F on O's site next to P on Si's site in HfSiO4 (I41/amd) was studied in PBE0, where its ε(2+/0) − E_v equals 4.22 eV and its ε(0/4−) − E_v equals 6.64 eV.
Within HSE, the (010) surface of perovskite BaZrS3 (Pnma) (ending in S over Zr, from the bulk band edges) is found to have a CBM depth below vacuum of 4.9 eV.
Ti3TaO8 (P2) was studied in r²SCAN, where its formation enthalpy equals -3.2 eV per atom.
Within r²SCAN with HSE06 band edges, a native Na interstitial (Na_i) in NaYRuH6 (F-43m) (in the growth limit that most favours this defect) is found to have a defect formation energy at mid-gap of 0.44 eV.
Within r²SCAN, the (0001) surface of Ca3Cu2Al7 (R-3m) (ending in half a plane of Al over Ca) is found to have a work function φ of 2.9 eV.
Within r²SCAN+rVV10 with HSE06 band edges, As on the Al site (As_Al) in InAl2As3 (Cc) (Wyckoff position 4a (0.0, 0.42, 1)) is found to have a photoluminescence linewidth at 300 K for recombination of a valence-band hole with the defect in charge state 0 of 0.21 eV.
Within HSE, As on Ga's site next to interstitial H in zinc-blende GaAs (F-43m) (remark: shallow levels aren't counted) is found to have a max. stable charge state of 1 e and a most negative stable charge state of -1 e.
Ti on the Ge site (Ti_Ge) in Y4Ti3GeO14 (R-3m) (in the growth limit that most favours this defect) was studied in r²SCAN with HSE06 band edges (remark: further charges may be stable), where its defect formation energy at the valence band maximum (q = +3) equals -2.15 eV, its defect formation energy at the valence band maximum (q = +2) equals -1.35 eV and its defect formation energy at the valence band maximum (q = 0) equals 0.15 eV.
a tetragonal Mo5Si3(101) slab (I4/mcm) (outermost layer Mo, subsurface Si) was studied in r²SCAN, where its isotropic surface stress f (tensile positive) equals 2.2 N/m.
Within r²SCAN with HSE06 band edges, a vacancy on the S sublattice (V_S) in NaLaGa4S8 (Fddd) (lattice site 32h, frac. coords 0.0 0.0 0.58, in the growth limit where the defect forms most readily) (remark: further charges may be stable) is found to have a defect formation energy at mid-gap of 1.61 eV.
VPS4 (C2/m) was studied in HSE, where its theoretical single-layer band gap equals 2.00 eV.
BaCaPtAl (R3m) was studied in r²SCAN+rVV10, where its total spin magnetic moment with spin-orbit coupling equals 0.70 μB per formula unit.
ordered AgGa0.5Al0.5Te2 (I-4) was studied in r²SCAN+rVV10, where its nearest-neighbour bond length d(Al–Te) equals 2.62 Å, its nearest-neighbour bond length d(Ga–Te) equals 2.63 Å and its nearest-neighbour bond length d(Ag–Te) equals 2.77 Å.
Within r²SCAN+rVV10 with HSE06 band edges, a vacancy on the Zn sublattice (V_Zn) in ordered Cd0.2Zn0.8Te0.8Se0.2 (Imm2) (crystallographic site 4d, (x, y, z) = (0, 0.4, 0.03)) (remark: further charges may be stable) is found to have an ε(−/2−) − E_v of 0.69 eV and an E_c − ε(−/2−) of 1.34 eV.
Nb and Pt on each other's sites in NbPtSi (Pnma) (charge: 0) was studied in r²SCAN, where its formation energy of a pair of neighbouring anti-site defects equals 2.11 eV.
a Gd2GeO5(10-1) slab (P21/c) (outermost layer O, subsurface O and O) was studied in r²SCAN, where its surface formation energy equals 0.8 J m⁻².
a V3CP(100) slab (Cmcm) (outermost layer V3CP, subsurface V3CP) was studied in r²SCAN, where its outward displacement of the outermost V atoms relative to the slab centre equals -0.18 Å, its outward displacement of the outermost C atoms relative to the slab centre equals -0.07 Å and its outward displacement of the outermost P atoms relative to the slab centre equals 0.21 Å.
A neutral vacancy on the C sublattice (V_C) in α-Ta2C (C-rich) was studied in r²SCAN, where its formation energy of the unrelaxed defect equals 3.60 eV and its ΔM_tot equals 0.0 Bohr magnetons.
CoMnTe (Cmcm) was studied in r²SCAN+rVV10, where its formation enthalpy equals -0.1 eV per atom.
Within r²SCAN, a LiGe(101) slab (I41/a) (outermost layer Li, subsurface Li, Ge and Ge) is found to have a work function φ of 3.6 eV.
Within r²SCAN with HSE06 band edges, a Co-for-Y substitution (Co_Y) in Y2(CO3)3 (I213) (remark: further charges may be stable) is found to have a N_unpaired (q = +3) of 3, a N_unpaired (q = +2) of 2, a N_unpaired (q = +1) of 1, a N_unpaired (q = 0) of 0.00, a N_unpaired (q = -1) of 3 and a N_unpaired (q = -2) of 2.
Within r²SCAN+rVV10 with HSE06 band edges, a vacancy on the Sb sublattice (V_Sb) in AgIn2SbTe2 (Cmc21) is found to have an ε(0/−) − E_v of 0.07 eV and an E_c − ε(0/−) of 0.40 eV.
A N-for-Se substitution (N_Se) in Ba2TeSe2 (I4/mmm) was studied in r²SCAN+rVV10 with HSE06 band edges, where its E_ZPL (electron capture, initial charge 0) equals 1.27 eV, its lattice relaxation energy for electron capture by the 0 charge state equals 0.46 eV, its mean energy of the phonons coupled to electron capture by a center of charge 0 equals 28 meV, its lower bound on the Huang–Rhys factor S for electron capture in charge state 0 equals 16.4, its classical barrier for nonradiative electron capture in the 0 charge state equals 0.35 eV and its peak photon energy emitted if electron capture by the 0 charge state is radiative equals 0.81 eV.
C on O's site next to Hf on Ga's site in beta-Ga2O3 (C2/m) was studied in HSE (remark: C_O–Hf_Ga(+5) may not be converged; the host may rearrange around C_O–Hf_Ga(+5)), where its pairing energy for C_O⁴⁺ + Hf_Ga⁺ ⇌ (C_O–Hf_Ga)⁵⁺ (energy cost of separating the pair) equals -2.11 eV.